First-principles data

Q: What does r2SCAN+U give for CeP5O14 (space group P1)?
A: The Ce 5d PDOS per atom integrated over occupied states is 1.0, the Ce 5d-band center vs. VBM (occupied states) is -6.42 eV, the Ce 4f PDOS per atom integrated over occupied states is 1.1, the Ce 4f-band center vs. VBM (occupied states) is -0.23 eV, the P 3p PDOS per atom integrated over occupied states is 0.9 and the P 3p-band center vs. VBM (occupied states) is -7.73 eV.